Simulation summary

compound & space group & system & theory & remark & result \\
\hline
orthorhombic MgGe$_{2}$ZnO$_{4}$ & Cmmm, #65 & - & RPBE & doubtful: it includes the strain energy of another functional's geometry & formation energy -1.1 eV/atom \\
hexagonal TaNbSe$_{2}$Te$_{2}$ & P$\bar{6}$m2, #187 & aluminum replacing niobium, 1 in 4 & PBE+D3(BJ) & - & density of states within about 0.4 eV of the Fermi level 0.707 states/eV per atom \\
monoclinic Hf$_{3}$S$_{2}$Se$_{2}$Te$_{2}$ & C2/m, #12 & - & r2SCAN+D3(BJ) & - & lattice constant a 19.50 Å; lattice constant b 3.770 Å; lattice constant c 6.509 Å; density 7.090 g/cm³; mean distance to the nearest neighbour 2.628 Å; β of the conventional cell 97.51 ° \\
tetragonal Ca$_{4}$ZnO$_{5}$(1 1 0) slab & I4/m, #87 & 21.1 Å film & HSE06@PBE & - & computed band gap 3.7 eV \\